Simulation summary

compound  symmetry  case  theory  remark  result
clean Cu(100)  -  surface Cu atom (bonded to H and 8 Cu; level with the adsorbate-free surface's top heavy atom; one of 4 alike) beside reacted trisilylamine (split into H8NSi3 (on Cu) and H (on Cu)), coverage 0.99 × 10¹⁴ cm⁻²  r²SCAN+rVV10  other products may be lower  length of the Cu–H bond 1.87 Å; length of the shortest copper–copper bond 2.47 Å; largest bond length d(Cu–Cu) 2.55 Å
hydroxylated monoclinic ZrO2(-111), with 4.5 bridging OH per nm²  -  F atom (bonded to H, and to Zr of the surface; donating an H bond to O) of intact adsorbed HF, coverage 0.75 per nm²  PBEsol ΔSCF on r²SCAN+rVV10 geometries  its lab check passed, but had no case like this; at best metastable, as a reacted form is lower  F 1s core ionization energy (relative to the vacuum level of the surface with no adsorbate, calibrated using one experimental peak) 690.21 eV
monoclinic HfO2  -  nearest-neighbor V_O–Nb_Hf pair, charge -1, spin 1, on the O site with 4 Hf at a mean 2.20 Å, about C1 symmetry, nucleus: Nb with 6 O at 2.12 to 2.26 Å, part of the defect and with the most spin  DD-PBE0 on HSE06 geometries  transition-metal guests' couplings missed their lab check; much of the isotropic part may be the PAW potential's error; the PAW potential put a test molecule's isotropic part far off; the orbital term is left out, and may be large  isotropic part of the ⁹³Nb hyperfine tensor -176 MHz
F-covered α-cristobalite SiO2(101), 4.9 F per nm²  -  ligand transfer F* + SnCl4 → Cl* + SnFCl3, which hands Cl to a top Si atom (originally bonded to 3 O and 1 F), 1.63 nm² surface cell  r²SCAN+rVV10  this method missed its lab check on barriers  activation barrier relative to the adsorbed state 1.49 eV; saddle-point energy relative to the separated reactants 1.11 eV; activation energy of the reverse reaction, measured from the adsorbed products 0.71 eV; effective activation energy Ea,eff (largest uphill climb from any state to a later one, desorption included) 1.49 eV
diamond cubic Si  Fd-3m  Sb on Si's site next to Te on Si's site, charge 0, spin 1/2, about C3v symmetry, nucleus: Si with 4 Si at 2.35 to 2.36 Å, 5.72 Å from the atom with the most spin, mean of 6 alike  DD-PBE0 on HSE06 geometries  the cell is far too small for this state; the isotropic part lacks core polarization  isotropic hyperfine interaction with the ²⁹Si nucleus -20.9 MHz; ²⁹Si dipolar hyperfine coupling T (A∥ = a_iso + 2T) -0.31 MHz
amorphous ternary oxide containing gallium and zinc in a mole ratio of 1 to 2  -  O atom (bonded to 1 Ga and 3 Zn; 3.79 Å from the defect) at an O vacancy holding one H (charge +1; as H on metal; the missing O was bonded to 1 Ga and 2 Zn; nearest metals Ga at 1.7 Å, Zn at 1.9 Å, Zn at 3.3 Å, Zn at 3.3 Å and Ga at 3.3 Å)  HSE06 on r²SCAN geometries  such values missed their lab check; a learned potential made the glass  nuclear quadrupole coupling constant C_Q of ¹⁷O -2.40 MHz
all-amorphous Al2O3-on-InGaZnO4 stack  -  O atom (bonded to 3 In at 2.06 to 2.19 Å and 1 Zn at 2.13 Å; 3.3 Å from the defect's centre; 5.1 Å into the amorphous InGaZnO4 from the interface) at an O vacancy with added N (charge -1; 2.5 Å into the amorphous InGaZnO4 from the interface) in a stack  r²SCAN ΔSCF on HSE06 geometries  atoms' shifts narrowly missed their lab check; one small model of the interface; includes a wider rearrangement of the stack  O 1s BE shift (reference: mean peak position inside the amorphous InGaZnO4, defect absent) -0.18 eV
the reaction HCOOH* → HCOO* + H* on Ru(10-15) precovered with 1.8 (EtCp) per nm²  -  1.69 nm² cell  RPBE//rev-vdW-DF2  the clean surface's cell may differ in width  difference in gas-referenced transition-state energy between the covered and clean surfaces (covered − clean) 0.15 eV
amorphous ternary oxide containing indium and gallium in a mole ratio of 1 to 5  -  O atom (bonded to 2 In and 1 Ga at 1.93 to 2.13 Å), no defects, quench #7  r²SCAN with semicore states  such values missed their lab check; a learned potential made the glass; the sign means little, as η is near 1  nuclear quadrupole coupling constant C_Q of ¹⁷O -5.18 MHz
Py adsorbed on bare GaP(110)  -  associative (non-dissociative) adsorption at 0.80 nm⁻²  r²SCAN+rVV10  this method missed its lab check  E_ads (negative for stable adsorption) -1.45 eV
SiH2I2* → SiHI2* + H* on the Si-terminated NbSi2(10-12) surface with 3.9 N(CH3)2/nm² preadsorbed  -  surface cell area 1.53 nm²  harmonic transition-state theory on rev-vdW-DF2  this method missed its lab check on clean surfaces' barriers; an adsorbed state may be short-lived; it may split as it lands; the surface itself rearranges; the layer rearranges into a higher form than its reference, and a lower one may exist; only an estimate, as no saddle converged  decadic logarithm of the forward rate coefficient in s⁻¹ at 200 °C 7.1; decadic logarithm of the forward rate coefficient in s⁻¹ at 300 °C 8.0; decadic logarithm of the forward rate coefficient in s⁻¹ at 400 °C 8.6
the reactant complex of the gas-phase protolysis Hf(NH2)Cl3 + NH3 → Hf(NH2)2Cl2 + HCl  -  singlet  ωB97X-D3(BJ)  -  S − ΣS(free reactants) at 298 K, 1 bar -166.0 J/(mol K); sum of Hirshfeld atomic charges Σq over the fragment from reactant 1 -0.27 e